Q: What does r2SCAN+rVV10 give for the reaction Zr(HCOO)3* + F* + HCOOH(g) → Zr(HCOO)4* + HF(g) at a top Zr atom (originally bonded to already come out onto the surface, 6.4 Å from its site, and has 6 F) on fluorinated m-ZrO2(-111) with 18.0 F/nm² (rebuilt surface, 1.33 nm² simulation cell) (remark: not checked against measurements; includes a rearrangement of the surface; the surface has many rebuilt forms, and lower ones may exist; the surface is metastable, as it has a lower form)?
A: The reaction energy of ligand uptake is 0.08 eV.

Q: What does RPA@PBEsol//r2SCAN+rVV10 give for the reaction HF(g) → HF(surface, split or whole) on silicon (100) surface, initially bare with p(2×2) buckled dimers, after adsorption of 5.1 × 10¹⁴ HF molecules/cm² (1.18 nm² slab cell) (remark: r2SCAN+rVV10 missed its lab check on metals; a rebuilt layer, which a real surface needn't reach)?
A: The average reaction energy from zero to this coverage is -2.51 eV.

Q: What does transition-state theory on rev-vdW-DF2 on r2SCAN+rVV10 geometries give for one Ar atom in a-Si2N2O (remark: not checked against measurements; a learned potential made the glass; uncertain by an order of magnitude or more; a real film may be far more permeable)?
A: The lg P at 25 °C (permeability P in mol/(m·s·Pa), dilute permeant, median over 5 cells) is -94.0, the lg P at 200 °C (permeability P in mol/(m·s·Pa), dilute permeant, median over 5 cells) is -64.6, the lg P at 400 °C (permeability P in mol/(m·s·Pa), dilute permeant, median over 5 cells) is -49.8 and the lg P at 900 °C (permeability P in mol/(m·s·Pa), dilute permeant, median over 5 cells) is -34.7.

Q: What does LDA give for a (111) superlattice of perovskite SrTiO3 and SrHfO3 (3 and 1 cation planes in turn, stress-free, space group P-1, pseudocubic axes a ≤ b ≤ c) (remark: the same calculation in PBEsol on the r2SCAN+rVV10 structure missed its lab check)?
A: The optical dielectric constant ε_opt (E ∥ a) is 5.76, the bb component of the electronic dielectric tensor is 5.73 and the electronic (ion-clamped) permittivity along c is 5.79.

Q: What does RPBE//r2SCAN+rVV10 give for the reaction Al* + 3 F* + 2 Al(CH3)3(g) → 3 AlF(CH3)2(g) at the added Al atom (originally bonded to 5 F) on α-AlF3 (01-12) surface with one additional AlF3 unit on it (1.92 nm² slab cell) (remark: r2SCAN+rVV10 missed its lab check on which materials etch)?
A: The ΔE_overall per atom removed is 1.24 eV.

Q: What does B2GP-PLYP-D3(BJ)//ωB97X-D3(BJ) give for the gas-phase DEA reaction CHF2CF2CHF2 + e⁻ → CHF2CF2CHF + F⁻ (parent molecule: 1,1,2,2,3,3-hexafluoropropane) (remark: not checked against measurements)?
A: The reaction threshold energy from thermochemistry at 0 K is 1.55 eV.

Q: What does DD-PBE0 on HSE06 geometries give for Al on Ga's site next to a vacancy of Zn in InGaZnO4 [P2/m] (Ga and Zn ordered in rows, charge -1, spin 1/2, about C1 symmetry) (remark: this charge is never the stable one)?
A: The total spin-up minus spin-down population of the Al atoms is 0.00 electrons, the total spin-up minus spin-down population of the Ga atoms is -0.01 electrons, the total spin-up minus spin-down population of the In atoms is 0.00 electrons, the total spin-up minus spin-down population of the O atoms is 1.01 electrons and the total spin-up minus spin-down population of the Zn atoms is 0.01 electrons.

Task: estimate the HSE06 on r2SCAN geometries result for the intrinsic-type stacking fault on the (111) plane of InSb (indium antimonide) [F-43m, #216] (biaxially compressed by 2% in the plane, recurring with a period of 54 Å) (remark: not checked against measurements).
Answer: theoretical band gap of the unfaulted crystal 0.346 eV

Q: What does rev-vdW-DF2//r2SCAN+rVV10 give for MoCl5 adsorbed on a full inhibitor layer of octylphosphonic acid (bound by OctPO3H2 + NH2* → PC8H18O3* + NH3; 4.3 per nm²), less one molecule per cell, on amorphous Si3N4 with surface densities of 4.3 NH2 and 4.3 NH per nm² (in-plane cell area 1.16 nm²) (remark: not checked against measurements; one patch of a glass that a learned potential made; the reference layer relaxed to a lower form; the slab has a lower form)?
A: The adsorption energy of the intact molecule, negative when bound is -0.46 eV.

Task: estimate the r2SCAN+rVV10 result for a C atom (bonded to 3 H and Si; one of 2 alike) of gaseous bis(dimethylamino)dimethylsilane (SiMe2(NMe2)2) (single molecule in vacuum).
Answer: bond distance R(C–H) 1.09 Å and bond distance R(C–Si) 1.87 Å

Task: estimate the ωB97M-V//ωB97X-D3(BJ) result for gaseous Re(O)Me (name: methyloxorhenium).
Answer: ΔE_elec (quintet − triplet) 0.26 eV

Q: What does a mean-field microkinetic model on rev-vdW-DF2 (worse than guessing on published processes) give for thermal ALD Mo on Mo(110), pulse sequence Mo(CH2CHCH2)4 → CH3CH2I → H2 (doses: 10 Pa for 2 s then 100 Pa for 10 s then 100 Pa for 10 s, with 5 s purges) (remark: this model missed its lab check; the precursor already loosens a ligand as it lands; the model has no sink for the precursor's carbon, so any that stays limits growth; no growth of Mo, with solid MoC favoured; that may be false, as this functional puts deposition too far uphill)?
A: The net per-cycle Mo growth at 100 °C is 0.00 atoms/nm², the net per-cycle Mo growth at 200 °C is 0.00 atoms/nm² and the net per-cycle Mo growth at 300 °C is 0.00 atoms/nm².